First-principles data

Within PBEsol, Cd2Zn2Se3Te (No. 5) is found to have an orientationally averaged effective hole mass (harmonic average) of 0.163 m0.
Within LDA (VWN), cubic SrSnO3 (+1.5% biaxial strain in the (111) plane) is found to have an orientationally averaged effective hole mass (harmonic average) of 0.996 m0.
C10H9BrClNO2 (No. 4) (at 8 GPa) was studied in r2SCAN+rVV10+SOC (remark: doubtful: the cell isn't fully relaxed), where its orientationally averaged effective hole mass (harmonic average) equals 2.465 m0.
HgGa4As4S (No. 160) (-2.4% biaxial strain in the (10-10) plane) was studied in PBEsol, where its orientationally averaged effective hole mass (harmonic average) equals 0.080 m0, its elastic strain energy equals 12.19 meV/atom and its average in-plane stress (tensile positive) equals -3.482 GPa.
Within MS2, C2H6Mg (P21/c) is found to have an orientationally averaged effective hole mass (harmonic average) of 3.343 m0.
Within WC, Ti2Au2AlGa (No. 115) is found to have an orientationally averaged effective hole mass (harmonic average) of 1.563 m0.
Within PBEsol, Na2ZnMnCl6 (No. 146) (on the lattice of Na2CdMnCl6) (remark: doubtful) is found to have an orientationally averaged effective hole mass (harmonic average) of 1.347 m0.
Within mBEEF, Ba2AlNbO6 (Fm-3m) (+2% biaxial strain in the (111) plane, other dimensions held) (remark: doubtful: the result may have an error that comes from the set-up or the analysis) is found to have an orientationally averaged effective hole mass (harmonic average) of 1.386 m0.
ordered ZnS0.5Se0.5 (No. 8) (-0.5% uniaxial strain along [100]) was studied in r²SCAN, where its orientationally averaged effective hole mass (harmonic average) equals 0.402 m0, its elastic strain energy equals 0.165 meV/atom and its uniaxial tensile stress (negative in compression) equals -0.451 GPa.
ZrPtS4 (No. 10) was studied in GLLB-SC, where its orientationally averaged effective hole mass (harmonic average) equals 0.615 m0.
Li2Y2SiS6 (Cc) was studied in SOGGA (remark: doubtful), where its orientationally averaged effective hole mass (harmonic average) equals 1.203 m0.
Cs3MoO3H3 (No. 146) (+2% uniaxial strain along [1-100], other dimensions held) was studied in WC (remark: doubtful), where its orientationally averaged effective hole mass (harmonic average) equals 8.717 m0.